Simulation summary

hexagonal ZrN (P6<sub>3</sub>/mmc), -1.5% (0001) biaxial strain
functional: r2SCAN
remark: doubtful
average Fermi velocity: 4.748 10⁵ m/s

hexagonal AgSn (P6<sub>3</sub>/mmc)
functional: WC
remark: doubtful
average Fermi velocity: 10.93 10⁵ m/s

tetragonal MoMnNi<sub>2</sub> (P4/mmm)
functional: r2SCAN
remark: not the ground state; doubtful
average Fermi velocity: 3.951 10⁵ m/s

WSe3 (Pm-3m)
functional: rev-vdW-DF2
remark: doubtful
average Fermi velocity: 5.496 10⁵ m/s
ΔE (vs. P-421m phase): 233.4 meV per atom

Pt2O (P-3m1)
functional: RPBE
average Fermi velocity: 2.798 10⁵ m/s

tetragonal Pb<sub>2</sub>Al (I4/mmm)
functional: PBEsol
remark: doubtful
average Fermi velocity: 9.019 10⁵ m/s

L11 PtCu (R-3m)
functional: r2SCAN
average Fermi velocity: 8.071 10⁵ m/s

cubic BiSi<sub>3</sub> (Im-3m), +1% (001) biaxial strain
functional: PBEsol
remark: doubtful
average Fermi velocity: 8.891 10⁵ m/s

Tl3Al (P-6m2), at 1 GPa
functional: LDA
average Fermi velocity: 8.867 10⁵ m/s

MoSb (P63/mmc)
functional: RPBE
remark: doubtful
average Fermi velocity: 3.497 10⁵ m/s

cubic Se (Pm-3m), +3.6% biaxial strain parallel to (001), zero out-of-plane strain
functional: PBE
remark: doubtful
average Fermi velocity: 14.28 10⁵ m/s
strain energy: 29.20 meV per atom

L10 NiCu, -2.4% biaxial strain parallel to (001), zero out-of-plane strain
functional: PBE
average Fermi velocity: 3.200 10⁵ m/s